| compound | system | method | remark | result |
|---|---|---|---|---|
| bare (111)-oriented copper surface | Br atom (bonded to Hf, and to 2 Cu of the surface; one of 2 alike) of intact adsorbed HfBr4, surface coverage 1.14 nm⁻² | r2SCAN+rVV10 | - | d_Br-Hf 2.62 angstrom; minimum Br–Cu bond distance to the substrate 2.79 angstrom; longest Br–Cu bond length to the surface 2.87 angstrom; z − z(top heavy atom of the adsorbate-free surface) 2.5 angstrom |
| bare (110)-oriented molybdenum surface | Br atom (bonded to Hf, and to 3 Mo of the surface; one of 2 alike) of intact adsorbed HfBr4, surface coverage 0.89 nm⁻² | r2SCAN+rVV10 | partly dissociated, with a bond stretched by over 18% | d_Br-Hf 2.97 angstrom; minimum Br–Mo bond distance to the substrate 2.69 angstrom; longest Br–Mo bond length to the surface 2.92 angstrom; z − z(top heavy atom of the adsorbate-free surface) 2.2 angstrom |
| α-cristobalite SiO2(101) slab with single (Q3) silanols at a coverage of 4.9 nm⁻² | Br atom (in Br2H2HfN; bonded to Hf; one of 2 alike) of the adsorbed product of the step O-HfBr3* + NH3 → O-HfBr2(NH2)* + HBr (earlier: HfBr4 binds at O-H and loses Br as HBr), surface coverage 0.61 nm⁻² | r2SCAN+rVV10 | the product may have lower forms | d_Br-Hf 2.49 angstrom; z − z(top heavy atom of the adsorbate-free surface) 2.9 angstrom |